First-principles data

Task: estimate the PBE result for the (001) surface of Al2Ge2O7 in C2/c (13.7 Å film).
Answer: ionization potential (IP) 7.88 eV

Q: What does PBE give for a neutral As interstitial in Ca2AsH in P4/mmm (32-atom cell) (remark: doubtful: the moment doesn't fit the electron count, so bands are partly filled on this k-mesh)?
A: The net spin magnetic moment per cell is 0.630 Bohr magnetons and the largest atomic spin magnetic moment is 0.101 Bohr magnetons.

Task: estimate the PBE result for GeTiO4 (100) in Cmmm, #65 (13.0 Å thick film).
Answer: CBM depth below vacuum 5.98 eV

Q: What does rev-vdW-DF2 give for WPdO4 in Cmmm, #65?
A: The calculated band-gap energy is 0.00 eV.